First-principles data

According to r2SCAN molecular dynamics, one impact of a neutral 50 eV Ar atom on β polymorph of Si₃N₄ with 6.0 OH and 6.0 NH per nm² on its (0001) facet (normally incident, straight-line path 1.51 Å from one H at a height of 1.1 Å above the top and 0.44 Å from a second H at a height of 0.5 Å above the top, Ts = 0 K, depth positive into the host from its highest atom, negative above) (remark: one trajectory, not a mean) has a change in potential energy ΔU at t = 323.1 fs of 12.98 eV.
At the r2SCAN molecular dynamics level, the recoil ejection of OH from the surface of hydroxylated wurtzite ZnO(0001), with 5.6 bridging OH per nm² (kick along the outward normal to the group OH as a whole, which has 3 O-Zn bonds to the surface and whose O lies 0.96 Å below the highest atom, 1.08 nm² cell at 0 K, one trajectory after a recoil of 4.499 eV) shows a change in potential energy ΔU at t = 7.74 fs of 0.72 eV, a change in potential energy ΔU at t = 16.45 fs of 1.75 eV, a change in potential energy ΔU at t = 25.45 fs of 2.41 eV, a change in potential energy ΔU at t = 37.45 fs of 2.97 eV and a change in potential energy ΔU at t = 50.95 fs of 3.01 eV.
According to r2SCAN molecular dynamics, the recoil ejection of MoF from the surface of one-layer MoS₂ with 2.9 S atoms per nm² replaced by F (collective outward surface-normal recoil of 11.29 eV on MoF with its co-shared ligands, 3 Mo-S, 2 Mo-F and 1 F-Mo substrate bonds, Mo 1.51 Å below the highest atom, 1.40 nm² cell, 0 K, one trajectory) has a change in potential energy ΔU at t = 13.73 fs of 2.86 eV, a change in potential energy ΔU at t = 28.15 fs of 3.92 eV, a change in potential energy ΔU at t = 46.95 fs of 5.34 eV, a change in potential energy ΔU at t = 65.55 fs of 5.87 eV, a change in potential energy ΔU at t = 88.39 fs of 6.25 eV and a change in potential energy ΔU at t = 108.01 fs of 6.64 eV.
At the r2SCAN molecular dynamics level, one impact of a neutral 50 eV Ar atom on surface obtained by adding 13.5 F atoms per nm² to pristine Si(100) with tilted dimers in p(2×2) order (perpendicular incidence, impact site 0.1 Å from the centre of the largest hollow among the top atoms, path missing F (0.5 Å below the top) by 1.44 Å and Si (3.5 Å below the top) by 0.89 Å, slab temperature 0 K, depth origin at the host's highest atom, increasing downward) (remark: one trajectory, not a mean) shows a change in potential energy ΔU at t = 515.3 fs of 15.25 eV.
According to r2SCAN molecular dynamics, the recoil ejection of Si(CH3) from the surface of α-cristobalite SiO2(101) with 4.9 Si-CH3 per nm² (kick along the outward normal to the group Si(CH3) as a whole, which has 3 Si-O bonds to the surface and whose Si lies 2.42 Å below the highest atom, 1.63 nm² cell at 0 K, one trajectory after a recoil of 27.35 eV) has a change in potential energy ΔU at t = 259.41 fs of 16.84 eV and a change in potential energy ΔU at t = 302.91 fs of 16.36 eV.
According to r2SCAN molecular dynamics, the recoil ejection of C from the surface of H-terminated 4H-SiC(0001) with one H bonded to every topmost Si (19.69 eV recoil of an C lying 2.10 Å below the topmost atom (4 C-Si bonds to the surface) at 25° to the outward normal, random open azimuth, 0.98 nm² supercell, 0 K, one trajectory) has a change in potential energy ΔU at t = 3.64 fs of 3.30 eV, a change in potential energy ΔU at t = 7.17 fs of 6.39 eV, a change in potential energy ΔU at t = 10.47 fs of 7.91 eV, a change in potential energy ΔU at t = 14.91 fs of 9.70 eV, a change in potential energy ΔU at t = 20.56 fs of 11.91 eV and a change in potential energy ΔU at t = 26.66 fs of 14.16 eV.
At the r2SCAN molecular dynamics level, one impact of a neutral 50 eV Ar atom on uncovered Cu(111) substrate (polar angle of incidence 55°, impact parameters of 1.03 Å and 1.82 Å with respect to two first-layer Cu atoms, surface temperature 0 K, depth counted downward from the top host atom) (remark: one trajectory, not a mean) shows a change in potential energy ΔU at t = 100.5 fs of 8.01 eV, a change in potential energy ΔU at t = 146.4 fs of 5.51 eV and a change in potential energy ΔU at t = 188.2 fs of 3.95 eV.
At the r2SCAN molecular dynamics level, one impact of a neutral 50 eV Ar atom on Mo(110)-(2×1)-O, 0.5 ML O in threefold hollow sites (incident at 30° from the normal, on a line that passes 0.18 Å from Mo at the top and 1.82 Å from O 1.1 Å above the top, slab at 0 K, depths below the host's highest atom, negative above it) (remark: one trajectory, not a mean) shows a change in potential energy ΔU at t = 24.7 fs of 36.22 eV, a change in potential energy ΔU at t = 35.4 fs of 7.60 eV, a change in potential energy ΔU at t = 45.3 fs of 16.68 eV, a change in potential energy ΔU at t = 54 fs of 16.44 eV, a change in potential energy ΔU at t = 62.6 fs of 15.26 eV and a change in potential energy ΔU at t = 71.2 fs of 18.45 eV.